When Sb substituting for Nb in Nb2CN (space group P-6m2) (12.5% Sb) is calculated with revTPSS (remark: doubtful), the density of states within about 0.4 eV of the Fermi level is 0.464 states/eV per atom. We ran PBE on the neutral V_W defect in Ta₇W (space group No. 229) (32 atoms per supercell) and found that its density of states within about 0.4 eV of the Fermi level is 1.199 states/eV per atom. We ran LAK on the Ta_Ti defect in Ti₂AlC MAX phase (site fraction 1/16) and found that its density of states within about 0.4 eV of the Fermi level is 0.333 states/eV per atom. When LaNiSi (space group No. 109) is calculated with LDA, the density of states within about 0.4 eV of the Fermi level is 0.776 states/eV per atom. When HfVN₂ (space group No. 187) is calculated with PBEsol, the density of states within about 0.4 eV of the Fermi level is 0.602 states/eV per atom. When the Ta_Hf defect in L12 HfRh₃ (site fraction 1/8) is calculated with r2SCAN, the density of states within about 0.4 eV of the Fermi level is 0.811 states/eV per atom. When a neutral Ir vacancy (site 2 of 2) in TiIrO4 (space group Pmmm) (24-atom cell) is calculated with LAK, the density of states within about 0.4 eV of the Fermi level is 0.403 states/eV per atom. When the Sn_Nb defect in NbMo₂ (space group No. 164) (+2.4% biaxial strain in the (0001) plane (cubic {111}), 25% Sn substitution) is calculated with revTPSS, the density of states within about 0.4 eV of the Fermi level is 0.620 states/eV per atom. When ordered K₀.₂₅Na₀.₇₅ (space group No. 225) is calculated with PBE, the density of states within about 0.4 eV of the Fermi level is 0.537 states/eV per atom, the Drude plasma energy (mean over directions) is 4.428 eV, the resistivity times mean free path, ρλ (mean over directions) is 19.96 10⁻¹⁶ Ω m² and the energy of mixing from Na and K in the Im-3m structure is 22.97 meV/atom. We ran PBE on the Ga_Al defect (next to 8 Al, 1 Nb, 1 Ta and 2 Ti) in TiTaNbAl₉ (space group No. 42) (site fraction 1/27) and found that its density of states within about 0.4 eV of the Fermi level is 0.274 states/eV per atom. When the Pt_Ni defect in LaNi₂Ge₂ (space group No. 139) (site fraction 1/10) is calculated with PBE, the density of states within about 0.4 eV of the Fermi level is 0.696 states/eV per atom. When TaNb₂AlCN₃ (space group No. 25) is calculated with LDA (VWN), the density of states within about 0.4 eV of the Fermi level is 0.339 states/eV per atom.